Simulation summary

[transition-state theory on r2SCAN+rVV10] α-cristobalite SiO2(101) surface with a single-silanol density of 4.9 nm⁻², reaction O-Hf(C5H5)(NMe2)2* + HCOOH → O-Hf(C5H5)(NMe2)(O2CH)* + HNMe2 (co-reactant's ligand exchange; following O-H* + HfCp(NMe2)3 → O-Hf(C5H5)(NMe2)2* + HNMe2; the grafted Hf is bonded to one O of the surface), 1.63 nm² cell (remark: this method missed its lab check on barriers): log10 of the reaction rate per free site in s⁻¹ from the gas at 1 Torr and 200 °C = 4.9, log10 of the reaction rate per free site in s⁻¹ from the gas at 1 Torr and 300 °C = 4.2, log10 of the reaction rate per free site in s⁻¹ from the gas at 1 Torr and 400 °C = 3.8